Computed values

## hexafluorobutadiene adsorbed on bare Ir(111), coverage 0.98 per nm², intact
rev-vdW-DF2 results
closest bonding distance of adsorbate C to surface Ir: 2.08 Å